Q: What does DD-RSH-CAM give for tungsten incorporated on the carbon sublattice in 3C-carborundum?
A: The shortest W–Si bond length, q = 0 is 2.23 Å and the distance of the W atom from the lattice site, charge 0 is 1.06 Å.

Task: estimate the r²SCAN result for interstitial W in GeSi3 in P-4m2 (an ordered alloy).
Answer: shortest W–Si bond length, q = 0 2.42 Å